Computed values

GFN1-xTB (tight binding) gives SnGe5Si2 (Cmm2) a lowest optical phonon at the zone centre (negative if imaginary) of 48.12 cm⁻¹.

GGA-PBEsol predicts that BeCu2PbSe4 (I-42m) has a lowest optical phonon at the zone centre (negative if imaginary) of 55.38 cm⁻¹.

HSE predicts that ordered GeS₀.₂Se₀.₂Te₀.₆ (Cm) ((001) in-plane biaxial strain of +1%) has a lowest optical phonon at the zone centre (negative if imaginary) of 36.89 cm⁻¹.

GGA-PBEsol gives CsLiTeCl₆ (P312) (P = 4 GPa) a lowest optical phonon at the zone centre (negative if imaginary) of -40.67 cm⁻¹, a mean electronic relative permittivity of 3.814, a long-wavelength refractive index (mean over directions) of 1.953 and a birefringence (extraordinary less ordinary index) of -0.051.

r2SCAN+D3(BJ) gives the radium calcium palladium oxide RaCaPd₂O₆ (P3m1) a lowest optical phonon at the zone centre (negative if imaginary) of -107.4 cm⁻¹, a mean electronic relative permittivity of 5.210 and a long-wavelength refractive index (mean over directions) of 2.283.

PET-OMAD-S (machine-learned potential) gives the lead zinc tin telluride Pb₃ZnSn₂Te₆ (Amm2) (in the Pb₃CdSn₂Te₆ lattice) a lowest optical phonon at the zone centre (negative if imaginary) of -81.57 cm⁻¹.

r²SCAN gives PdPt₂Bi₂ intermetallic (R3̄m) a lowest optical phonon at the zone centre (negative if imaginary) of 75.43 cm⁻¹.

PET-OMat-S (machine-learned potential) predicts that BaPt (R-3m) has a lowest optical phonon at the zone centre (negative if imaginary) of 50.70 cm⁻¹.